* OH/NH-terminated β-Si3N4(0001) (6.0 OH/nm², 6.0 NH/nm²), etch step (*N)2(*NH)Si(OH) + HF(g) + H2O(g) → (*N)2(*NH)SiF + H2O(g) + H2O(g) (HF replacing OH, with H2O as the proton's relay), cell area 1.50 nm²: HSE06-D3(BJ)//r2SCAN+rVV10 (remark: not checked against measurements; the surface is metastable, as it has a lower form) co-adsorption energy of both molecules before reaction (negative if bound) -1.17 eV, reaction energy (from the separated reactants to the separated products) -0.26 eV
* α-cristobalite SiO2(101) with 4.9 single silanols per nm², reaction O-H* + GeCl4 + NH3 → O-GeCl3* + NH3·HCl (first ligand exchange), 1.63 nm² cell: HSE06-D3(BJ)//r2SCAN+rVV10 (remark: not checked against measurements) co-adsorption energy of both molecules before reaction (negative if bound) -1.29 eV, reaction energy (from the separated reactants to the adsorbed products, before desorption) -1.78 eV